Calculated properties

When CCHCHCHC(a) → CHCHCHC(a) + C(a) on Ru(0001) precovered with 3.9 × 10¹⁴ N atoms/cm² (surface cell area 1.02 nm²) is calculated with r2SCAN+rVV10//rev-vdW-DF2 (remark: not checked against measurements; the layer rearranges into a higher form than its reference, and a lower one may exist; the search may have missed a lower arrangement of the layer), the reaction energy with each species adsorbed separately is 1.05 eV.

We ran optB88-vdW//r2SCAN+rVV10 on the reaction MoCl5 → MoCl4* + Cl* at a full inhibitor layer of tris(dimethylamino)(methyl)silane (bound by SiMe(NMe2)3 → SiC5H15N2* + C2H6N*; 1.3 per nm²) on Mo (110), bare (1.54 nm² supercell) (remark: not checked against measurements; the inhibitors move aside, over an unknown barrier) and found that its reaction energy to the adsorbed products, relative to the separated reactants is -2.29 eV.